Computed values

* Ag1 In1 Sn2 [P4/mmm], (110) face, t_film = 7.0 Å: GGA-PBEsol surface energy 0.5 J/m2
* Cu1 Li5 O4 [C2/m]: TM (remark: doubtful) hole mass (harmonic mean over directions) 3.272 m_e
* Pt3Al [I4/mcm], Ru substituting for Al, 1 in 8: GGA-PBEsol density of states within about 0.4 eV of the Fermi level 0.712 states/eV per atom, spin polarisation near the Fermi level 4.18 %, net spin moment of the cell 3.201 μB, largest spin moment on one atom 1.640 μB
* As1 Cl1 S1 [P3m1]: rVV10 lattice constant a 3.674 Å, lattice constant c 5.916 Å, density 3.420 g/cm³, mean distance to the nearest neighbour 2.590 Å, mean distance from S to its 3 nearest neighbours 2.513 Å
* Ni3Sn7 [Im-3m], neutral Sn-on-Ni antisite, 40-atom cell, Sn-rich: SevenNet-l3i5 (machine-learned potential) formation energy 0.9 eV
* Si6 V2 W1 [C222]: r²SCAN+rVV10 density of states within about 0.4 eV of the Fermi level 0.390 states/eV per atom
* Rh1 V4 [C2/m], (001) face, t_film = 13.1 Å: r²SCAN mean distance to the nearest neighbour 2.472 Å, distance between the film's outermost nuclei 12.22 Å, shortest distance between two atoms 2.383 Å
* GeO2 [Ibam]: r²SCAN mean electron effective mass 0.41 m_e
* Ba1 Co2 Si2, (101)-oriented slab, thickness ≈ 11 Å, indices referred to the ordered cell: HSE theoretical band gap 0.0 eV
* Ba2CdTeO6 [Fm-3m], (110) surface, 5.9 Å film: MACE-MPA-0 (machine-learned potential) surface energy 0.9 J/m2
* Ba6 Ca1 Mg1 [I4/mmm]: MACE-MPA-0 (machine-learned potential) (remark: without LO-TO splitting) highest zone-center phonon frequency 128 cm-1
* Co2 Cr1 Ir1 [Cmcm]: PET-OMat-S (machine-learned potential) (remark: without LO-TO splitting) highest zone-center phonon frequency 273 cm-1